DFT results

rigid-ion Morse (force field) predicts that tetragonal Zr3GeO8 (space group No. 121) ((110) biaxial strain, ε = +2%) has an E(ε) − E(0) of 8.201 meV atom⁻¹ and an average of the two in-plane principal stresses (tension taken as positive) of 5.575 GPa.
HSE predicts that tetragonal Co2Ni4AlGe5 (space group No. 139) has a calculated band gap of 0.00 eV.
rev-vdW-DF2 predicts that monoclinic Sr2Ag3In (space group No. 8) has a ΔEf of -0.33 eV/atom.
GGA-PBEsol gives PdPt2Pb2 (space group R-3m) a ΔEf of -0.11 eV/atom.
GGA-PBEsol gives CaSn2S3 (space group I4/mmm) a ΔEf of -1.04 eV/atom.
SCAN+rVV10 gives rhombohedral LiPbNO (space group No. 160) a mean atomic volume of 14.4 Å3/atom.
rVV10 predicts that rhombohedral WZrTe4 (space group No. 160) has a mean density of states in a window of roughly ±0.2 eV centred on EF of 0.311 states/eV per atom.
PET-OMAD-S (machine-learned potential) predicts that cubic Ag3AsSe4 (space group No. 215) has a Voigt–Reuss–Hill shear modulus of 10.67 GPa, a Hill-averaged Young's modulus of 30.04 GPa, a c11 of 62.13 GPa, a c12 of 50.70 GPa, a c44 of 16.18 GPa and a Poisson's ratio (Voigt–Reuss–Hill average) of 0.408.
HISS predicts that NiAuBi3 (space group P21/m) (+6.75% shear strain between [010] and [001]) has a mean density of states in a window of roughly ±0.2 eV centred on EF of 0.342 states/eV per atom, an E(ε) − E(0) of 3.724 meV atom⁻¹ and a shear component of the stress tensor of 0.772 GPa.
HSE predicts that tetragonal Zr2FeRh (space group No. 123) has a mean density of states in a window of roughly ±0.2 eV centred on EF of 0.536 states/eV per atom, a degree of spin polarisation around EF of 10.16 % and a largest local spin magnetic moment μ_spin of 2.790 Bohr magnetons.
GGA-PBEsol gives tetragonal Sr2Cd2SiGe (space group No. 99) (at the lattice parameters of Sr2Mg2SiGe) (remark: doubtful) an unscreened plasma energy averaged over polarisation directions of 2.078 eV, an intraband plasma energy for polarisation parallel to the basal plane of 2.461 eV, an orientation-averaged ρλ product of 58.12 10⁻¹⁶ Ω m², a ρ0λ within the basal plane of 44.06 10⁻¹⁶ Ω m² and a ρλ along the c-axis of 160.6 10⁻¹⁶ Ω m².
rev-vdW-DF2 gives Nb2Cr3Mo (space group R-3m) (-0.5% biaxial strain in the (0001) plane) a calculated band gap of 0.00 eV.